Within PBEsol ΔSCF on r2SCAN+rVV10 geometries, a C atom (in CH3Cl3Mo; bonded to 3 H and Mo) of the adsorbed product of the step O-MoCl4* + AlMe3 → O-MoMeCl3* + AlMe2Cl (earlier: MoCl5 binds at O-H and loses Cl as HCl) on α-cristobalite SiO2(101) surface with 4.9 single silanol groups per nm² (adsorbate coverage of 0.61 per nm²) (remark: not checked against measurements; the product may have lower forms) is found to have a core-level C 1s binding-energy shift (relative to C bonded to 3 H and Al in gaseous AlMe3) of 0.48 eV.